Calculated properties

Compound; Space group; System; Theory; Remark; Result
monoclinic zirconia; P2₁/c; Ga–La complex (GaZr–LaZr); DFT (r2SCAN); the host may rearrange around Ga_Zr–La_Zr(0); metastable (-/0) acceptor level above the valence band 0.85 eV
monoclinic HfO2; P21/c; W on Hf's site next to Zr on Hf's site; DFT (r2SCAN); -; metastable (2-/-) double acceptor level above the valence band 4.64 eV